We ran PBEsol on Re2Pt2SnSb (space group R3m) (on the lattice of Mn2Pt2SnSb) and found that its computed energy band gap is 0.00 eV.